DFT results

| Crystal | Symmetry | Method | Remark | Formation enthalpy [eV per atom] |
|---|---|---|---|---|
| PbMgSeTe | P4mm | r2SCAN | - | -0.78 |
| NaLaIn2I6 | R3 | SCAN | doubtful: it includes the strain energy of another functional's geometry | -1.31 |
| HfV3Mo2Ge4 | Amm2 | r2SCAN | - | -0.26 |
| Bi3InS6 | Cmc21 | optB88-vdW | doubtful: it includes the strain energy of another functional's geometry | -0.63 |
| WZr2S2Se4 | P3m1 | r2SCAN+D3(BJ) | - | -1.10 |
| Hf2FeSi2 | C2/m | r2SCAN | doubtful: it includes the strain energy of another functional's geometry | -0.74 |
| LiHTe | Pmc21 | r2SCAN | - | -0.50 |
| MgTi2N | C2/m | MS0 | - | -0.93 |
| CaMgCu2Sb2 | P-3m1 | PBEsol | - | -0.45 |
| Cu2SiSe3 | Cc | rSCAN | doubtful: it includes the strain energy of another functional's geometry | -0.35 |
| Ca4Zn2Al | R-3m | MACE-MPA-0 (machine-learned potential) | - | -0.17 |
| TaP | P63/mmc | r2SCAN | - | -0.46 |
| BaSrTi2O6 | Imm2 | r2SCAN | - | -3.47 |
| CaLaPd2Si4 | Amm2 | r2SCAN | - | -0.77 |
| PbZn3SSe3 | P3m1 | r2SCAN | - | -0.71 |
| Cu2HgGeSeTe3 | Cm | PBEsol | - | -0.12 |
| Pb3Hg2S4Te | R3m | TM | doubtful: it includes the strain energy of another functional's geometry | -0.34 |
| MgTiFe4 | F-43m | SCAN+rVV10 | doubtful: it includes the strain energy of another functional's geometry | -0.10 |
| ordered CuS0.25Te0.75 | P4mm | LDA | doubtful: it includes the strain energy of another functional's geometry | -0.09 |
| Ag4InSn2Sb | Pmm2 | AM05 | doubtful: it includes the strain energy of another functional's geometry | 0.02 |
| Cu2TlIn5P4S4 | I-42m | r2SCAN-L | doubtful: it includes the strain energy of another functional's geometry | -0.40 |
| NbCu7 | Fm-3m | HSE06 | doubtful | 0.24 |
| MgBeZn2Se4 | Ama2 | r2SCAN | - | -1.00 |
| AgAlSnSe4 | I-4 | SCAN | doubtful: it includes the strain energy of another functional's geometry | -0.56 |
| Ni2PdAgIn2 | Amm2 | MACE-MPA-0 (machine-learned potential) | - | -0.07 |
| SrZn4Sb4 | I4/m | PBEsol | - | -0.12 |
| Ta6TiV3Ag2 | I4mm | PBEsol | - | 0.16 |
| ZnHfO3 | R-3c | r2SCAN | - | -2.95 |
| SbSe2 | Pa-3 | PET-MAD-S 1.6 (machine-learned potential) | doubtful: it includes the strain energy of another functional's geometry | 0.02 |
| ZrTi6C2N5 | Cm | PBEsol | - | -1.66 |
| ordered Gd3Ga0.2Al0.8 | R3 | PBE+U | - | -0.15 |
| Pt8GaGe2 | Immm | PBEsol | - | -0.35 |